KFeAlH6 [No. 149] was studied in r2SCAN, where its shear modulus equals 25 GPa and its Young's modulus equals 64 GPa.
Within LDA, D019 Mn3Ga [P63/mmc] is found to have a gain of a non-collinear order over the lowest collinear one of 32.1 meV per magnetic atom, a gain of a non-collinear order with the crystal held of 41.4 meV per magnetic atom, a gain of a non-coplanar order over the lowest flat or collinear one of 0.0 meV per magnetic atom, a gain of the lowest order found, collinear or not, over the try's own of 32.1 meV per magnetic atom, an angle between the nearest spins that lie on no one line of 120 ° and a net moment per magnetic atom with spins free to turn of 0.00 μB.
Within r2SCAN, Mg14ZnGa [P-6m2] is found to have a density of 2.32 g/cm³, an energy above competing phases of 36 meV/atom, a cohesive energy of 1.78 eV/atom and a states at Fermi level of 0.36 per eV per atom.
BaZnF4 [No. 36] was studied in r2SCAN, where its shear modulus equals 27 GPa and its Young's modulus equals 72 GPa.
orthorhombic Sr2ScGaO5 was studied in r2SCAN, where its shear modulus equals 63 GPa and its Young's modulus equals 162 GPa.
Within r2SCAN, a (170)-oriented surface of CaPtIn2 [No. 63] is found to have a surface energy of 0.88 J/m².
Al5As2PSe3 [Pmm2] was studied in AFQMC on cohesion (with the RPA's size correction), where its cohesive energy by AFQMC equals 4.04 eV per atom and its share of the cohesive energy that comes from correlation equals 38 %.
Within r2SCAN, SrV2H6 [No. 191] is found to have a density of 3.48 g/cm³, an energy above competing phases of 19 meV/atom and a cohesive energy of 3.20 eV/atom.
Within AFQMC on cohesion (with the RPA's size correction), Li4CdO3 [No. 44] is found to have a cohesive energy by AFQMC of 3.75 eV per atom and a share of the cohesive energy that comes from correlation of 39 %.
ZrGa2-type TiAl2 was studied in isotropic Eliashberg theory in r2SCAN, where its superconducting temperature by isotropic Eliashberg theory in r2SCAN equals 0.0 K.
Gd2NiO4 [No. 139] was studied in r2SCAN+U, where its net magnetic moment equals 0.00 μB per atom.
Ti2GeO6 [Ibam] was studied in r2SCAN+U, where its volume equals 17.5 Å³ per atom.
The (221) surface of L12 ScAl3 [Pm-3m] was studied in r2SCAN, where its work function equals 4.04 eV.
CuAu-I GaAlAs2 was studied in r2SCAN, where its shear modulus equals 46 GPa and its Young's modulus equals 115 GPa.
BiSb [No. 160] was studied in rev-vdW-DF2, where its volume equals 33.6 Å³ per atom.
ZrVGe [I4/mmm] was studied in r2SCAN, where its density equals 6.94 g/cm³, its energy above competing phases equals -87 meV/atom, its cohesive energy equals 5.50 eV/atom and its states at Fermi level equals 0.34 per eV per atom.